DFT results

With r2SCAN+rVV10, we obtain for the reaction Si-O + H2S → Si-SH + H-O of one molecule with one Si-O bond in amorphous SiOCN containing 11 atomic percent hydrogen (modeled as Si40O40N18C10H14) (before reaction, molecule adjacent to a single bond of length 1.63 Å selected for low TS energy, target Si bound to 4 O, departing O bound to 2 Si with a bond angle of 156°) (remark: the glass is a bond-switching model) a Bader charge on Si at the site of attack of 3.26 e, an atoms-in-molecules (AIM) net charge of the leaving oxygen of -1.64 e, an AIM charge on the sulfur atom from the reactant molecule of 0.06 e and a Bader charge on the transferred H atom of -0.01 e.

With r2SCAN+rVV10, we obtain for the reaction Si-O + HCl → Si-Cl + H-O of one molecule with one Si-O bond in amorphous Zn2SiO4 network (at one 1.65 Å bond picked for a low transition state, with the attacked Si bonded to 4 O, and the leaving O to 1 Si and 3 Zn at angles of 89°, 121° and 123° to the bond, in the product) (remark: a learned potential made the glass; other bonds change too; the molecule splits at another bond first; the attacked bond doesn't fully break) a Bader charge on Si at the site of attack of 3.17 e, an atoms-in-molecules (AIM) net charge of the leaving oxygen of -1.36 e, an AIM charge on the chlorine atom from the reactant molecule of -0.73 e and a Bader charge on the transferred H atom of 0.63 e.